Simulation summary

Calculations on rhombohedral Li4GaBSb2 (R-3m) ((2+2) SL) with PBE yield a density of states within about 0.4 eV of the Fermi level of 0.218 states/eV per atom.
With SCAN, we obtain for orthorhombic ZrSnSe2S2 (Cmm2) ((4+4) SL) (remark: doubtful: it includes the strain energy of another functional's geometry) a formation energy of -0.87 eV/atom.
With AM05, we obtain for a nanosheet of Hf2N2IBr (bilayer, one layer rotated by 180°, I directly above N) (remark: doubtful) an ionization potential of 5.26 eV.
Calculations on tetragonal Hf2CN (P4/mmm) ((3+3) SL) with PBE yield a density of states within about 0.4 eV of the Fermi level of 0.231 states/eV per atom.
With PET-OMat-S (machine-learned potential), we obtain for a sheet of Ga2TeSe (remark: doubtful: it includes the strain energy of another functional's geometry) a formation energy of -0.44 eV/atom.
Calculations on trigonal Mg3AsP (P3m1) ((1+1) SL) with PBEsol yield a bulk modulus of 60 GPa.
Calculations on tetragonal Pb2Sn2TeSSe2 (P4/mmm) ((1+1) SL) with PET-OMat-S (machine-learned potential) yield a formation energy of -0.43 eV/atom.
Calculations on orthorhombic MnFeW2Si4 (Pmm2) ((1+1) SL) with RPBE yield a magnetic moment of 0.22 μB/atom.
With MACE-MPA-0 (machine-learned potential), we obtain for rhombohedral ScInAlGaO6 (R3) ((2+2) SL) a volume of 10.8 Å³/atom.
Calculations on tetragonal Ba2Cd2BiAsF2 (P4mm) ((1+1) SL) with PET-MAD-S 1.6 (machine-learned potential) yield an elastic Debye temperature of 204.7 K.
With r²SCAN, we obtain for a nanosheet of GeScSbSe4 (bilayer, 180° twist, Se on top of Se) (remark: doubtful: the gap is so narrow that the bands may be crossed or inverted) a calculated band gap of 0.02 eV.
Calculations on trigonal Al2AsP (P3m1) ((4+4) SL) with r²SCAN yield a calculated band gap of 1.84 eV.